Simulation summary

anatase (TiO₂); derived from G0W0 from r2SCAN; computed G0W0 band gap: 3.73 eV; vs measured: band gap = 3.2 eV (anatase, bulk value)